Calculated properties

crystal; system; method; remark; result
wurtzite Ga₀.₇₅Sc₀.₂₅N containing 16.7 at.% lanthanum relative to total cations; stress-free, one quasi-random Ga28Sc12La8N48 cell; r2SCAN+rVV10; not checked against measurements; electromechanical coupling kt² 8.3 %
Cr-doped monoclinic ZrO₂ (P21/c) with Cr on 12.5% of cation sites and charge-compensating vacancies on 3.12% of O sites; stress-free, one quasi-random Zr28Cr4O62 cell; DFT (r2SCAN); not checked against measurements; energy relative to the polar Pca21 phase -55.6 meV per formula unit
clean Si(001)-(2×1) apart from the reaction site; "reaction SiH2Cl* → SiHCl* + H* (decomposition of an adsorbed fragment; the group's H moves to a surface Si atom that is three or more bonds from its site, and its Si atom bonds to a surface Si atom that is two bonds from its site) at the two atoms of one dimer (Si-SiH2Cl and Si-Cl), 2.36 nm² cell"; transition-state theory on HSE06-D3(BJ)//r2SCAN+rVV10; "r2SCAN+rVV10 missed its lab check on barriers; a bare dimer is flat rather than buckled in some state; a spin crossing wasn't calculated"; "log10 of the rate constant of crossing the barrier in s⁻¹ (400 °C) 5.6; log10 of the rate constant of crossing the barrier in s⁻¹ (600 °C) 7.2; log10 of the rate constant of crossing the barrier in s⁻¹ (800 °C) 8.3; log10 of the rate constant of crossing the barrier in s⁻¹ (1000 °C) 9.0"
wet-etch step in which aqueous HF₂⁻ and NH₄⁺ together break the Ta-O bond of the Ta₂O₅ model TaO(OH)₂-OTaO(OH)₂; 3 further explicit waters, etchant at 1 mol/L, its parts already together, a path on which the metal first binds the new group; ωB97M-V/SMD//B3LYP-D4; "this method missed its lab check; includes the metal's uptake of water; the metal may hold too few waters; forms with a further bridge, which can be much lower, were left out"; "Gibbs energy of the third intermediate relative to the separated reactants (with the bond whole and a new group other than water on the metal, 25 °C) -131.0 kJ/mol; Gibbs energy of the product complex relative to the separated reactants (25 °C) -90.7 kJ/mol"
gaseous SnCl3(NC4H8); name: trichloro(pyrrolidino)tin; ωB97M-V//ωB97X-D3(BJ); -; "Cl 3p share of the extra electron's orbital in the relaxed anion 41 %; Sn 5s share of the extra electron's orbital in the relaxed anion 32 %; Sn 5p share of the extra electron's orbital in the relaxed anion 19 %; root-mean-square radius of the extra electron's orbital in the relaxed anion 2.3 Å"
gas-phase reaction Ta(allyl)Cl4 → TaCl4 + allyl; -; PBE0-D3(BJ); -; "shortest Ta-C distance to the leaving ligand in the reactant 2.206 Å; longest Ta-C distance to the leaving ligand in the reactant 2.765 Å; total Wiberg-Mayer bond order to the leaving ligand 1.11; Bader charge on the leaving ligand in the reactant -0.28 e; electronic dissociation energy to unrelaxed fragments 309 kJ/mol"
interstitial H in amorphous In-Ga-Zn oxide (In:Ga:Zn = 2:1:2); 161-atom sample no. 3; DD-PBE0; "a learned potential made the glass; the activation energy is too high, to judge by measurements"; long-range migration barrier from the deepest site (charge +1) 1.18 eV
Hf₂Si₂O₅N₂ with an amorphous structure; reaction Hf-O + HF → Hf-F + H-O of one molecule with one Hf-O bond, at one 2.04 Å bond picked for a low transition state, with the attacked Hf bonded to 2 N and 3 O, and the leaving O to 3 Hf at angles of 100° and 143° to the bond; r2SCAN+rVV10; "a learned potential made the glass; the attacked bond doesn't fully break"; zero-point correction to the reaction energy (from the free gas and the empty glass) 0.10 eV